Task: estimate the PET-MAD-S 1.6 (machine-learned potential) result for La4Y2SnSiC2 (I4/mmm, No. 139) (remark: doubtful: the cell and its end members may not have kept one structure).
Answer: formation energy referenced to the Fm-3m phases of Y6SnSiC2 and La6SnSiC2 16.30 meV per atom